PbCu2SnTe3 (Pnma) / r²SCAN+rVV10 / magnetic moment: 0.0 Bohr magnetons per atom